Calculated properties

Calculations on the etch step SF4(g) → F (on 1 Ge) + SF3 (on 1 Ge) (SF4 breaking its S-F bond) on bare Ge(111), with adatoms and rest atoms (2×2) (simulation box with 1.66 nm² in-plane area) with transition-state theory on rev-vdW-DF2//r2SCAN+rVV10 (remark: not checked against measurements) yield a log10 of the reaction rate per free site in s⁻¹ from the gas phase at 1 Torr and 250 °C of 4.5, a log10 of the reaction rate per free site in s⁻¹ from the gas phase at 1 Torr and 600 °C of 3.4, a log10 of the elementary-step rate constant in s⁻¹ from the adsorbed state at T = 25 °C of 11.5, a log10 of the elementary-step rate constant in s⁻¹ from the adsorbed state at T = 250 °C of 11.8 and a log10 of the elementary-step rate constant in s⁻¹ from the adsorbed state at T = 600 °C of 12.0.

With transition-state theory on RPBE//r2SCAN+rVV10, we obtain for the etch step (*Si)(*SiH)2Si(CH3) + HCl(g) → (*Si)(*SiH)SiCl(CH3) + *SiH2 (HCl breaking the Si-Si chain bond) on hydrogen-terminated silicon (110) with one Si-H bond per top-layer atom (simulation box with 1.25 nm² in-plane area) (remark: r2SCAN+rVV10 missed its lab check on barriers) a log10 of the reaction rate per free site in s⁻¹ from the gas phase at 1 Torr and 25 °C of -32.7, a log10 of the reaction rate per free site in s⁻¹ from the gas phase at 1 Torr and 250 °C of -17.5 and a log10 of the reaction rate per free site in s⁻¹ from the gas phase at 1 Torr and 600 °C of -9.3.

With transition-state theory on HSE06-D3(BJ)//r2SCAN+rVV10, we obtain for the reaction Si-H* + ZnEt2 → Si-ZnEt* + C2H6 (ligand exchange on a hydrogen-ended surface) on 4H-SiC(0001), with one H on each top Si atom (0.98 nm² cell) (remark: not checked against measurements; on the hexagonally stacked one of this polytype's two terraces) a log10 of the reaction rate per free site (s⁻¹) from the gas phase at 1 Torr and 100 °C of -15.2, a log10 of the reaction rate per free site (s⁻¹) from the gas phase at 1 Torr and 200 °C of -11.6, a log10 of the reaction rate per free site (s⁻¹) from the gas phase at 1 Torr and 300 °C of -9.3, a log10 of the reaction rate per free site (s⁻¹) from the gas phase at 1 Torr and 400 °C of -7.7, a log10 surface reaction rate constant (s⁻¹, from the adsorbed state, 100 °C) of -10.3 and a log10 surface reaction rate constant (s⁻¹, from the adsorbed state, 200 °C) of -5.4.

Calculations on the reaction N-H* + SiHMe3 → N-SiMe3* + H2 (first ligand exchange) on β-Si₃N₄(0001) slab with 6.0 NH₂ and 6.0 NH surface sites per nm² (simulation box cross-sectional area: 1.50 nm2) with transition-state theory on HSE06-D3(BJ)//r2SCAN+rVV10 with a ωB97M-V cluster correction (remark: r2SCAN+rVV10 missed its lab check on barriers) yield a log10 of the reaction rate per free site (s⁻¹) from the gas phase at 1 Torr and 100 °C of -18.9, a log10 of the reaction rate per free site (s⁻¹) from the gas phase at 1 Torr and 200 °C of -14.9, a log10 of the reaction rate per free site (s⁻¹) from the gas phase at 1 Torr and 300 °C of -12.2, a log10 of the reaction rate per free site (s⁻¹) from the gas phase at 1 Torr and 400 °C of -10.4, a log10 surface reaction rate constant (s⁻¹, from the adsorbed state, 100 °C) of -12.0 and a log10 surface reaction rate constant (s⁻¹, from the adsorbed state, 200 °C) of -7.1.

Calculations on the etch step (*O)3SiF + HF(g) → (*O)2SiF2 + *OH (HF breaking the Si-O back bond; once the site has reacted with 1 HF) on bare α-quartz SiO2(0001), closed by siloxane bridges (1.44 nm² cell) with transition-state theory on RPBE//r2SCAN+rVV10 (remark: r2SCAN+rVV10 missed its lab check on barriers) yield a log10 of the reaction rate per free site in s⁻¹ from the gas phase at 1 Torr and 25 °C of -17.0, a log10 of the reaction rate per free site in s⁻¹ from the gas phase at 1 Torr and 250 °C of -8.7 and a log10 of the reaction rate per free site in s⁻¹ from the gas phase at 1 Torr and 600 °C of -4.2.

With transition-state theory on r2SCAN+rVV10, we obtain for the etch step CHF3(g) → CF2 (near the surface, with no covalent bond to it) + F (on 2 Ga) + H (on 1 O) (CHF3 breaking its C-F bond) on clean (010)-oriented β-Ga₂O₃ surface (simulation box with 1.37 nm² in-plane area) (remark: not checked against measurements; other bonds change too; the surface is metastable, as it has a lower form) a log10 of the reaction rate per free site in s⁻¹ from the gas phase at 1 Torr and 25 °C of 2.0, a log10 of the reaction rate per free site in s⁻¹ from the gas phase at 1 Torr and 250 °C of 1.9, a log10 of the reaction rate per free site in s⁻¹ from the gas phase at 1 Torr and 600 °C of 2.0, a log10 of the elementary-step rate constant in s⁻¹ from the adsorbed state at T = 25 °C of 2.2, a log10 of the elementary-step rate constant in s⁻¹ from the adsorbed state at T = 250 °C of 6.6 and a log10 of the elementary-step rate constant in s⁻¹ from the adsorbed state at T = 600 °C of 9.0.

With transition-state theory on r2SCAN+rVV10, we obtain for the reaction O-H* + InMe3 → O-InMe2* + CH4 (first ligand exchange) on hydroxylated m-HfO₂ ((1̄11)) with surface densities of 2.3 terminal OH, 2.3 bridging OH and 2.3 H₂O per nm² (slab model with a 1.31 nm² lateral cell) (remark: this method missed its lab check on barriers) a log10 of the reaction rate per free site in s⁻¹ from the gas at 1 Torr and 400 °C of 3.9.

With transition-state theory on ωB97M-V//r2SCAN+rVV10, we obtain for the reaction NH3(g) + C2H5* → NH2* + C2H6(g) (exchange with a surface group; the molecule's H atom bonds to the surface group's C atom, and the rest of the molecule stays on the surface) at a surface Ga atom on H/GaN(0001), with the reaction site excluded from the H coverage (75% H coverage of the top-layer atoms, H bonded to a neighbouring Ga, lateral cell area 1.05 nm²) (remark: not checked against measurements; the barrier may be largely the molecule's release from another site) a log10 of the reaction rate per free site in s⁻¹ from the gas at 1 Torr and 700 °C of 3.2, a log10 of the reaction rate per free site in s⁻¹ from the gas at 1 Torr and 900 °C of 3.1, a log10 of the reaction rate per free site in s⁻¹ from the gas at 1 Torr and 1100 °C of 3.0, a log10 k_ads→TS (k in s⁻¹) at 700 °C of 4.2, a log10 k_ads→TS (k in s⁻¹) at 900 °C of 5.6 and a log10 k_ads→TS (k in s⁻¹) at 1100 °C of 6.7.

Calculations on the etch step (*C)2(*CH)CH + CH3(g) → (*C)2(*CH)C• + CH4(g) (CH3• taking H) on diamond(100)-(2×1) with 1 H per dimer carbon (2 per dimer) (simulation box with 1.01 nm² in-plane area) with transition-state theory on r2SCAN+rVV10 (remark: this method missed its lab check on barriers; semilocal DFT tends to lower or remove radicals' barriers) yield a log10 of the reaction rate per free site in s⁻¹ from the gas phase at 1 Torr and 25 °C of -0.9, a log10 of the reaction rate per free site in s⁻¹ from the gas phase at 1 Torr and 250 °C of 1.1, a log10 of the reaction rate per free site in s⁻¹ from the gas phase at 1 Torr and 600 °C of 2.3 and a log10 of the elementary-step rate constant in s⁻¹ from the adsorbed state at T = 25 °C of 5.1.

Calculations on the ligand transfer F* + SiBr4 → Br* + SiFBr3, which hands Br to a top Zr atom (originally bonded to 6 F) on ZrF₄(100) in the β phase (periodic surface cell, 1.54 nm² in area) with transition-state theory on rev-vdW-DF2//r2SCAN+rVV10 (remark: r2SCAN+rVV10 missed its lab check on barriers) yield a log10 of the reaction rate per free site (s⁻¹) from the gas at 1 Torr and 150 °C of -7.2, a log10 of the reaction rate per free site (s⁻¹) from the gas at 1 Torr and 250 °C of -5.9, a log10 of the reaction rate per free site (s⁻¹) from the gas at 1 Torr and 350 °C of -5.0, a log10 k_ads→TS (s⁻¹) at 150 °C, adsorbed state as reactant of 1.7, a log10 k_ads→TS (s⁻¹) at 250 °C, adsorbed state as reactant of 3.7 and a log10 k_ads→TS (s⁻¹) at 350 °C, adsorbed state as reactant of 5.0.

With transition-state theory on RPBE//r2SCAN+rVV10, we obtain for the reaction In(CH3)3(g) → In(CH3)2* + CH3* (dissociative adsorption) at two atoms of one trimer (bare As and bare As) on clean (111)B surface of InAs with 2×2 reconstruction (slab model with a 1.92 nm² lateral cell) (remark: r2SCAN+rVV10 missed its lab check on barriers) a log10 of the reaction rate per free site in s⁻¹ from the gas at 1 Torr and 400 °C of -8.9, a log10 of the reaction rate per free site in s⁻¹ from the gas at 1 Torr and 550 °C of -7.2 and a log10 of the reaction rate per free site in s⁻¹ from the gas at 1 Torr and 700 °C of -6.0.

With transition-state theory on ωB97M-V//r2SCAN+rVV10, we obtain for the reaction OH* + N2H4 → NHNH2* + H2O (surface group's replacement) on hydroxylated anatase TiO2(001), with 4.7 terminal OH per nm² (1.28 nm² cell) (remark: not checked against measurements; a barrierless path may exist; the products lie above the transition state) a log10 of the reaction rate per free site in s⁻¹ from the gas at 1 Torr and 100 °C of 2.8, a log10 of the reaction rate per free site in s⁻¹ from the gas at 1 Torr and 200 °C of 2.2, a log10 of the reaction rate per free site in s⁻¹ from the gas at 1 Torr and 300 °C of 1.9, a log10 of the reaction rate per free site in s⁻¹ from the gas at 1 Torr and 400 °C of 1.7, a log10 k_ads→TS (k in s⁻¹) at 100 °C of 3.1 and a log10 k_ads→TS (k in s⁻¹) at 200 °C of 5.2.

With transition-state theory on r2SCAN+rVV10, we obtain for the ligand transfer F* + BCl3 → Cl* + BFCl2, which hands Cl to a top Al atom (originally bonded to 2 O and 2 F) on F-terminated α-Al₂O₃(0001) (10.2 F/nm²) (periodic surface cell, 1.37 nm² in area) (remark: this method missed its lab check on barriers; a lower path may exist; the starting site has a lower form) a log10 of the reaction rate per free site (s⁻¹) from the gas at 1 Torr and 350 °C of 4.2.

With transition-state theory on r2SCAN+rVV10, we obtain for the reaction C2H2(g) → C2H2* (addition to dangling bonds; one C atom bonds to each site) at two top atoms that face each other across a trough (bare Ge and bare Ge) on H-covered Si(110) surface, apart from the reacting sites (slab model with a 1.25 nm² lateral cell) (remark: this method missed its lab check on barriers; a lower path may exist) a log10 of the reaction rate per free site in s⁻¹ from the gas at 1 Torr and 400 °C of 4.4, a log10 of the reaction rate per free site in s⁻¹ from the gas at 1 Torr and 600 °C of 4.4, a log10 of the reaction rate per free site in s⁻¹ from the gas at 1 Torr and 800 °C of 4.4 and a log10 of the reaction rate per free site in s⁻¹ from the gas at 1 Torr and 1000 °C of 4.5.